First-principles data

At the dielectric-dependent r2SCAN hybrid on r2SCAN geometries level, interstitial Si at the perfect screw dislocation in Si (space group Fd-3m) (Burgers vector 1/2⟨110⟩, line along ⟨110⟩, core structure: glide set, reconstructed with a double period, one defect per 15.4 Å of line) (remark: the same calculation in r2SCAN missed its lab check; may include the metastable core's own relaxation; the clean core has a lower form) shows a binding energy to the dislocation (positive = attractive) for a mid-gap Fermi level, charge state 0 at the core and +2 in the bulk of 2.57 eV.

At the HSE06 on r2SCAN geometries level, Cr substituting for Ga at an undissociated screw dislocation in GaAs (gallium monoarsenide) (space group F-43m, No. 216) (Burgers vector 1/2⟨110⟩, line along ⟨110⟩, core structure: glide set, reconstructed with a double period, one defect per 16.0 Å of line) (remark: the same calculation in r2SCAN missed its lab check in Si) shows a dislocation binding energy of the defect with charge -1, positive if attractive of 1.15 eV and a dislocation binding energy of the defect with charge 0, positive if attractive of 0.92 eV.

At the HSE06 on r2SCAN geometries level, chromium on the silicon sublattice at the C-core 90° Shockley partial dislocation in SiC (carborundum) (space group F-43m, No. 216) (Burgers vector 1/6⟨112⟩, line along ⟨110⟩, glide plane (111), core structure: glide set, with the double-period reconstruction, one defect per 12.3 Å of line) (remark: the same calculation in r2SCAN missed its lab check in Si) shows a dislocation binding energy of the defect with charge 0, positive if attractive of 0.69 eV.